DFT results

compound & system & theory & remark & activation energy E$_{a}$ for diffusion of the defect with charge +1 between 100 and 400 °C [eV] & log10 of the diffusion pre-exponential factor D$_{0}$ in cm²/s, charge state +1, 100 to 400 °C \\
\hline
H interstitial in amorphous InGaZnO$_{4}$ (cooling rate 3 K/ps) & 168-atom supercell, sample 7 & HISS + transition-state theory with r2SCAN prefactors & a learned potential made the glass; the activation energy is too high, to judge by measurements & 1.01 & -1.8 \\